Calculated properties

Formula & Space group & Theory & Computed band gap [eV] \\
\hline
C2H14F4O5SeZr & P-1 & DD-RSH-CAM & 8.85 \\